Simulation summary

crystal & case & functional & remark & stable charge with the Fermi level at the VBM of 4H-SiC [e] & stable charge with the Fermi level at the CBM of 4H-SiC [e] \\
\hline
a Si vacancy near the interface of SiO2 on the polar faces of 4H-SiC (model 4) & 1.3 Å into the 4H-SiC from interface 2, the C face, (000-1), of 4H-SiC against SiO2, at a site bonded to 4 C & hybrid DFT (HSE06) & one site in one model; shallow levels aren't counted; the defect moves or rebonds away from this site; includes a wider rearrangement of the stack & 2 & -1 \\
vacant Si site near the interface of Al$_2$O$_3$ on 4H-SiC(0001) & 5.9 Å into the 4H-SiC from interface 1, the Si face, (0001), of 4H-SiC against Al2O3, at a site bonded to 4 C & TASK & one site in one model; shallow levels aren't counted; the defect moves or rebonds away from this site & 2 & -4 \\